DFT results

Within DFT-HSE06, La7YSe12 (space group C2) is found to have an E_f of -2.2 eV atom⁻¹.